DFT results

| Crystal | System | Functional | Remark | Result |
|---|---|---|---|---|
| am-InGaZnO4 | Zn atom (bonded to 4 O at 1.85 to 2.17 Å), melt-quench model no. 7, without defects | LAK on r²SCAN geometries | such values missed their lab check; a learned potential made the glass; the sign means little, as η is near 1 | ⁶⁷Zn C_Q -35.8 MHz |
| amorphous indium gallium zinc oxide with an atomic ratio of In:Ga:Zn = 2:1:1 | Zn atom (bonded to 4 O at 1.87 to 2.10 Å), melt-quench model no. 5, without defects | LAK on r²SCAN geometries | such values missed their lab check; a learned potential made the glass | ⁶⁷Zn C_Q -21.8 MHz |
| amorphous indium gallium zinc oxide with an atomic ratio of In:Ga:Zn = 1:1:2 | Zn atom (bonded to 5 O; 3.86 Å from the defect) at an O vacancy holding one H (charge -1; as H on metal; the missing O was bonded to 1 In, 1 Ga and 2 Zn; nearest metals Zn at 2.0 Å, Ga at 2.0 Å, In at 2.1 Å, Zn at 2.3 Å and Zn at 3.4 Å) | HSE06 on r²SCAN geometries | such values missed their lab check; a learned potential made the glass; it may ionize in a larger cell; metals trap two of the electrons, and in HSE06 such forms are almost never as stable as charge +1; the sign means little, as η is near 1 | ⁶⁷Zn C_Q 22.6 MHz |
| amorphous In-Ga-Zn oxide (In:Ga:Zn = 1:4:1) | Zn atom (bonded to 4 O and 1 H; to 4 O without the defect; 1.71 Å from the defect) at interstitial H (charge -1; as H on metal; nearest metals Ga at 1.5 Å, Zn at 1.7 Å, Ga at 2.9 Å, Ga at 3.3 Å and Ga at 3.4 Å) | HSE06 on r²SCAN geometries | such values missed their lab check; a learned potential made the glass; usually not the lowest form at this charge | ⁶⁷Zn C_Q 7.7 MHz |
| amorphous indium gallium zinc oxide with an atomic ratio of In:Ga:Zn = 1:3:6 | Zn atom (bonded to 4 O; 3.88 Å from the defect) at an O vacancy (charge 0; the missing O was bonded to 1 In, 2 Ga and 1 Zn; nearest metals Ga at 1.6 Å, Ga at 1.7 Å, Zn at 1.8 Å, In at 2.8 Å and Ga at 3.2 Å) | LAK on r²SCAN geometries | such values missed their lab check; a learned potential made the glass | ⁶⁷Zn C_Q 23.9 MHz |
| amorphous indium gallium zinc oxide with an atomic ratio of In:Ga:Zn = 5:1:6 | Zn atom (bonded to 4 O; 3.78 Å from the defect) at interstitial H (charge +1; as a hydroxyl; nearest metals Zn at 2.4 Å, Zn at 2.5 Å, In at 2.5 Å, Zn at 2.5 Å and Ga at 2.6 Å) | HSE06 on r²SCAN geometries | such values missed their lab check; a learned potential made the glass | ⁶⁷Zn C_Q -17.5 MHz |
| amorphous In-Ga-Zn oxide (In:Ga:Zn = 2:1:3) | Zn atom (bonded to 4 O; 2.40 Å from the defect) at interstitial H (charge -1; as a hydroxyl; nearest metals Zn at 2.4 Å, Zn at 2.5 Å, In at 2.6 Å, In at 2.6 Å and In at 2.7 Å) | DFT (r2SCAN) | such values missed their lab check; a learned potential made the glass; metals trap two of the electrons, and in HSE06 such forms are almost never as stable as charge +1; includes a lasting rearrangement of the glass | ⁶⁷Zn C_Q 19.5 MHz; asymmetry parameter η of the electric field gradient tensor 0.08 |
| amorphous In-Ga-Zn oxide (In:Ga:Zn = 1:1:4) | Zn atom (neighbours O at 1.97, 2.01 and 2.02 Å; H at 1.62 Å; nearest metal Zn at 2.82 Å; 1.62 Å from the defect) at an O vacancy holding two H (charge 0; as two H on metals; the missing O was bonded to 1 In and 3 Zn; nearest metals Zn at 1.9 Å, Zn at 2.1 Å, Zn at 2.3 Å, In at 2.6 Å and Zn at 3.1 Å) | LAK on r²SCAN geometries | such values missed their lab check; a learned potential made the glass; the sign means little, as η is near 1 | ⁶⁷Zn C_Q 10.4 MHz; asymmetry parameter η of the electric field gradient tensor 0.95 |
| amorphous Ga-Zn oxide (Ga:Zn = 1:5) | Zn atom (with a share of the trapped electrons; neighbours O at 2.02, 2.03 and 2.10 Å; nearest metal Ga at 2.52 Å; 1.68 Å from the defect) at an O vacancy (charge 0; the missing O was bonded to 1 Ga and 2 Zn; nearest metals Ga at 1.6 Å, Zn at 1.7 Å, Zn at 2.4 Å, Zn at 2.8 Å and Zn at 2.8 Å) | DFT (r2SCAN) | such values missed their lab check; a learned potential made the glass | ⁶⁷Zn C_Q 11.1 MHz; asymmetry parameter η of the electric field gradient tensor 0.33 |
| amorphous In-Ga-Zn oxide (In:Ga:Zn = 1:2:1) | Zn atom (bonded to 5 O; to 4 O without the defect; 2.32 Å from the defect) at interstitial H (charge +1; as a hydroxyl; nearest metals Zn at 2.3 Å, Ga at 2.5 Å, In at 2.7 Å, Zn at 2.8 Å and Ga at 3.0 Å) | DFT (r2SCAN) | such values missed their lab check; a learned potential made the glass; includes a lasting rearrangement of the glass; the sign means little, as η is near 1 | ⁶⁷Zn C_Q 22.4 MHz; asymmetry parameter η of the electric field gradient tensor 0.97 |
| amorphous indium gallium zinc oxide with an atomic ratio of In:Ga:Zn = 2:1:2 | Zn atom (neighbours O at 1.89, 1.91, 1.94 and 2.01 Å; nearest metal Ga at 2.86 Å; 3.48 Å from the defect) at an O vacancy (charge +2; the missing O was bonded to 1 In and 3 Zn; nearest metals Zn at 1.8 Å, Zn at 2.7 Å, In at 3.1 Å, Zn at 3.5 Å and Ga at 3.6 Å) | HSE06 on r²SCAN geometries | such values missed their lab check; a learned potential made the glass; includes a lasting rearrangement of the glass | ⁶⁷Zn C_Q 20.8 MHz; asymmetry parameter η of the electric field gradient tensor 0.28 |
| amorphous indium gallium zinc oxide with an atomic ratio of In:Ga:Zn = 4:2:3 | Zn atom (bonded to 4 O; 3.74 Å from the defect) at interstitial H (charge -1; as a hydroxyl; nearest metals In at 2.4 Å, In at 2.5 Å, Ga at 2.9 Å, Ga at 2.9 Å and In at 3.1 Å) | DFT (r2SCAN) | such values missed their lab check; a learned potential made the glass; it may ionize in a larger cell; metals trap two of the electrons, and in HSE06 such forms are almost never as stable as charge +1; includes a lasting rearrangement of the glass | ⁶⁷Zn C_Q -23.7 MHz; asymmetry parameter η of the electric field gradient tensor 0.59 |
| a-In-Zn-O (cation ratio In:Zn = 5:1) | Zn atom (neighbours O at 1.87, 1.93, 1.99 and 2.00 Å; nearest metal Zn at 2.92 Å; 2.75 Å from the defect) at interstitial H (charge +1; as a hydroxyl; nearest metals Zn at 2.2 Å, In at 2.5 Å, In at 2.5 Å, Zn at 2.7 Å and In at 2.8 Å) | LAK on r²SCAN geometries | such values missed their lab check; a learned potential made the glass | ⁶⁷Zn C_Q -20.9 MHz; asymmetry parameter η of the electric field gradient tensor 0.72 |
| amorphous indium gallium zinc oxide with an atomic ratio of In:Ga:Zn = 1:3:2 | Zn atom (bonded to 4 O; 3.94 Å from the defect) at interstitial H (charge -1; as a hydroxyl; nearest metals Zn at 2.6 Å, In at 2.6 Å, In at 2.7 Å, Ga at 3.0 Å and Ga at 3.1 Å) | DFT (r2SCAN) | such values missed their lab check; a learned potential made the glass; metals trap two of the electrons, and in HSE06 such forms are almost never as stable as charge +1 | ⁶⁷Zn C_Q 24.4 MHz; asymmetry parameter η of the electric field gradient tensor 0.33 |
| amorphous indium gallium zinc oxide with an atomic ratio of In:Ga:Zn = 5:1:3 | Zn atom (bonded to 4 O at 1.92 to 2.00 Å), melt-quench model no. 2, without defects | DFT (r2SCAN) | such values missed their lab check; a learned potential made the glass; the sign means little, as η is near 1 | ⁶⁷Zn C_Q 19.0 MHz; asymmetry parameter η of the electric field gradient tensor 0.90 |
| amorphous In-Ga-Zn oxide (In:Ga:Zn = 3:1:2) | Zn atom (bonded to 4 O at 1.86 to 2.05 Å), defect-free, quenched sample 5 | HSE06 on r²SCAN geometries | such values missed their lab check; a learned potential made the glass | ⁶⁷Zn C_Q -27.5 MHz |
| amorphous In-Zn oxide (In:Zn = 1:3) | Zn atom (bonded to 4 O; 3.82 Å from the defect) at an O vacancy (charge 0; the missing O was bonded to 1 In and 3 Zn; nearest metals Zn at 1.6 Å, Zn at 1.8 Å, In at 1.9 Å, Zn at 3.1 Å and Zn at 3.2 Å) | LAK on r²SCAN geometries | such values missed their lab check; a learned potential made the glass; it may ionize in a larger cell | ⁶⁷Zn C_Q -17.2 MHz |
| a-In-Zn-O (cation ratio In:Zn = 1:5) | Zn atom (with a share of the trapped electrons; neighbours O at 1.89, 1.92 and 2.05 Å; nearest metal Zn at 2.77 Å; 2.34 Å from the defect) at interstitial H (charge -1; as a hydroxyl; nearest metals Zn at 2.3 Å, Zn at 2.3 Å, In at 2.5 Å, Zn at 2.6 Å and Zn at 2.6 Å) | HSE06 on r²SCAN geometries | such values missed their lab check; a learned potential made the glass; it may ionize in a larger cell; metals trap two of the electrons, and in HSE06 such forms are almost never as stable as charge +1; includes a lasting rearrangement of the glass | ⁶⁷Zn C_Q -28.0 MHz; asymmetry parameter η of the electric field gradient tensor 0.50 |
| a-Ga-Zn-O (cation ratio Ga:Zn = 1:1) | Zn atom (bonded to 4 O; 3.97 Å from the defect) at interstitial H (charge -1; as a hydroxyl; nearest metals Ga at 2.2 Å, Ga at 2.4 Å, Zn at 2.4 Å, Zn at 2.6 Å and Zn at 2.7 Å) | LAK on r²SCAN geometries | such values missed their lab check; a learned potential made the glass; metals trap two of the electrons, and in HSE06 such forms are almost never as stable as charge +1; includes a lasting rearrangement of the glass | ⁶⁷Zn C_Q 18.1 MHz |
| a-In-Zn-O (cation ratio In:Zn = 1:1) | Zn atom (bonded to 4 O at 1.90 to 2.03 Å), melt-quench model no. 2, without defects | HSE06 on r²SCAN geometries | such values missed their lab check; a learned potential made the glass | ⁶⁷Zn C_Q 15.0 MHz |
| a-In-Zn-O (cation ratio In:Zn = 2:1) | Zn atom (bonded to 4 O; 2.59 Å from the defect) at interstitial H (charge +1; as a hydroxyl; nearest metals In at 2.6 Å, Zn at 2.6 Å, In at 2.7 Å, In at 3.1 Å and In at 3.2 Å) | DFT (r2SCAN) | such values missed their lab check; a learned potential made the glass; includes a lasting rearrangement of the glass | ⁶⁷Zn C_Q -20.3 MHz; asymmetry parameter η of the electric field gradient tensor 0.82 |
| a-Ga-Zn-O (cation ratio Ga:Zn = 2:1) | Zn atom (bonded to 4 O; 2.70 Å from the defect) at an O vacancy holding two H (charge 0; as two H on metals; the missing O was bonded to 3 Ga; nearest metals Ga at 1.6 Å, Ga at 2.2 Å, Ga at 3.1 Å, Zn at 3.2 Å and Ga at 3.3 Å) | HSE06 on r²SCAN geometries | such values missed their lab check; a learned potential made the glass | ⁶⁷Zn C_Q 17.1 MHz |